{"formula": "sapphire (Al₂O₃)", "case": "calcium at the aluminum position paired with zirconium at the aluminum position, charge +1, spin 1/2, about C1 symmetry, nucleus: Zr with 6 O at 2.01 to 2.09 Å, part of the defect, 5.37 Å from the atom with the most spin", "xc": "r2SCAN on HSE06 geometries", "remark": "the isotropic part lacks core polarization; in a test radical the isotropic part was over 25% off the all-electron value", "axial ⁹¹Zr hyperfine coupling b (A∥ = a + 2b) [MHz]": -0.06}
{"formula": "ZrSiO4", "sg": "I41/amd", "case": "P on Si's site next to Y on Zr's site, charge +1, spin 1/2, about Cs symmetry, nucleus: Zr with 8 O at 2.06 to 2.28 Å, 2.28 Å from the atom with the most spin", "xc": "DD-PBE0 on HSE06 geometries", "remark": "the isotropic part lacks core polarization", "axial ⁹¹Zr hyperfine coupling b (A∥ = a + 2b) [MHz]": 0.39}
{"formula": "monoclinic ZrO₂", "case": "nickel at the zirconium position, charge +1, spin 1/2, about C1 symmetry, nucleus: Zr with 7 O at 2.03 to 2.47 Å, 2.47 Å from the atom with the most spin", "xc": "DD-PBE0 on HSE06 geometries", "remark": "hardly checked against measurements for such a metal; a lower, rearranged state exists; the isotropic part lacks core polarization", "axial ⁹¹Zr hyperfine coupling b (A∥ = a + 2b) [MHz]": 0.33}
{"formula": "ordered Hf₀.₅Zr₀.₅O₂", "sg": "Pc", "case": "aluminum at the zirconium position paired with fluorine at the oxygen position, polar orthorhombic phase, Hf and Zr in alternate (001) planes, charge -1, spin 1/2, on the O site with 1 Hf and 2 Zr at a mean 2.11 Å, about C1 symmetry, nucleus: Zr with 7 O at 2.06 to 2.29 Å, 3.49 Å from the atom with the most spin", "xc": "r2SCAN on HSE06 geometries", "remark": "hardly checked against measurements for such a metal; the orbital term is left out, and may be large; the isotropic part lacks core polarization; in a test radical the isotropic part was over 25% off the all-electron value", "axial ⁹¹Zr hyperfine coupling b (A∥ = a + 2b) [MHz]": -2.06}
{"formula": "cubic Y₂O₃", "case": "zirconium at the yttrium position paired with an yttrium-site vacancy, charge -1, spin 1/2, on the Y site with 6 O at a mean 2.28 Å and the Y site with 6 O at a mean 2.28 Å, about C1 symmetry, nucleus: Zr with 6 O at 1.98 to 2.28 Å, part of the defect, 5.71 Å from the atom with the most spin", "xc": "PBEsol on HSE06 geometries", "remark": "this charge is never the stable one; the isotropic part lacks core polarization", "axial ⁹¹Zr hyperfine coupling b (A∥ = a + 2b) [MHz]": -0.03}
{"formula": "A-La₂O₃", "case": "nitrogen at the oxygen position paired with zirconium at the lanthanum position, charge +1, spin 1/2, on the O site with 6 La at a mean 2.73 Å, about C1 symmetry, nucleus: Zr with 5 O at 2.05 to 2.22 Å and 1 N at 2.34 Å, part of the defect, 2.34 Å from the atom with the most spin", "xc": "PBEsol on HSE06 geometries", "remark": "this charge is never the stable one; the isotropic part lacks core polarization", "axial ⁹¹Zr hyperfine coupling b (A∥ = a + 2b) [MHz]": -0.70}